Q: What does r2SCAN+D3(BJ) give for TiPt3S3Se5 in Pm?
A: The formation energy is -0.67 eV per atom.

Task: estimate the MACE-MPA-0 (machine-learned potential) result for Ti2SrC2 in I4/mmm, no. 139.
Answer: elastic constant C11 121.3 GPa, elastic constant C12 41.15 GPa, elastic constant C13 13.54 GPa, elastic constant C33 71.34 GPa and elastic constant C44 -13.79 GPa